Simulation summary

When Co₂₈In₃La₁₈ in I4/mmm is calculated with r2SCAN, the number of electrons in occupied 5d states per La atom is 2.4, the EF-referenced center of mass of the occupied La 5d partial DOS is -2.12 eV, the number of electrons in occupied 4f states per La atom is 0.2, the EF-referenced center of mass of the occupied La 4f partial DOS is -1.56 eV, the number of electrons in occupied 3d states per Co atom is 7.7 and the EF-referenced center of mass of the occupied Co 3d partial DOS is -2.45 eV.

We ran r2SCAN on LaGeBO₅ (lanthanum borogermanate) in P3₁ and found that its number of electrons in occupied 5d states per La atom is 1.0, its normalized first moment of the occupied La 5d projected density of states about the VBM is -2.69 eV, its number of electrons in occupied 4f states per La atom is 0.2, its normalized first moment of the occupied La 4f projected density of states about the VBM is -1.79 eV, its number of electrons in occupied 4s states per Ge atom is 0.6 and its normalized first moment of the occupied Ge 4s projected density of states about the VBM is -7.12 eV.

We ran r2SCAN on Ga₄Ge₂Sr₃ in C2/m and found that its number of electrons in occupied 4s states per Ga atom is 1.1, its EF-referenced center of mass of the occupied Ga 4s partial DOS is -7.08 eV, its number of electrons in occupied 4p states per Ga atom is 2.6, its EF-referenced center of mass of the occupied Ga 4p partial DOS is -2.79 eV, its number of electrons in occupied 4s states per Ge atom is 1.3 and its EF-referenced center of mass of the occupied Ge 4s partial DOS is -9.09 eV.

When As₄W₅ in I4/m is calculated with r2SCAN, the number of electrons in occupied 5d states per W atom is 5.1, the EF-referenced center of mass of the occupied W 5d partial DOS is -3.46 eV, the number of electrons in occupied 4s states per As atom is 1.6, the EF-referenced center of mass of the occupied As 4s partial DOS is -12.37 eV, the number of electrons in occupied 4p states per As atom is 3.4 and the EF-referenced center of mass of the occupied As 4p partial DOS is -4.87 eV.

When B₂InSc₂ in Cmmm is calculated with r2SCAN, the number of electrons in occupied 2p states per B atom is 2.6 and the EF-referenced center of mass of the occupied B 2p partial DOS is -3.57 eV.

We ran r2SCAN on CaHf₄O₁₂Sr₃ in Pm and found that its number of electrons in occupied 5d states per Hf atom is 1.8, its normalized first moment of the occupied Hf 5d projected density of states about the VBM is -2.65 eV, its number of electrons in occupied 2p states per O atom is 5.1 and its normalized first moment of the occupied O 2p projected density of states about the VBM is -1.60 eV.

When FeH₆K₂Na in C2/c is calculated with r2SCAN, the number of electrons in occupied 3p states per K atom is 6.0, the normalized first moment of the occupied K 3p projected density of states about the VBM is -13.83 eV, the number of electrons in occupied 3d states per Fe atom is 6.8, the normalized first moment of the occupied Fe 3d projected density of states about the VBM is -1.45 eV, the number of electrons in occupied 1s states per H atom is 1.4 and the normalized first moment of the occupied H 1s projected density of states about the VBM is -3.10 eV.

When Li₂PuRb₂Se₄ in C2/m is calculated with r2SCAN+rVV10, the number of electrons in occupied 4p states per Rb atom is 6.0, the normalized first moment of the occupied Rb 4p projected density of states about the VBM is -10.52 eV, the number of electrons in occupied 6d states per Pu atom is 2.4, the number of electrons in occupied 5f states per Pu atom is 5.1, the normalized first moment of the occupied Pu 5f projected density of states about the VBM is -1.25 eV and the number of electrons in occupied 4p states per Se atom is 4.9.